Crystal & System & Functional & ΔZPE‡ (relative to the adsorbed state) [eV] & ZPE(TS) − ZPE(separated reactants) [eV] & ZPE correction to the reactant adsorption energy [eV] & ZPE(product) − ZPE(separated reactants) [eV] \\
\hline
Si(110) with a single hydrogen atom chemisorbed on each first-layer silicon atom & etch step (*Si)(*SiH)2SiH + NH3(g) → (*Si)(*SiH)SiH(NH2) + *SiH2 (NH3 breaking the Si-Si chain bond), cell area 1.25 nm² & r²SCAN+rVV10 & -0.08 & -0.05 & 0.03 & 0.00 \\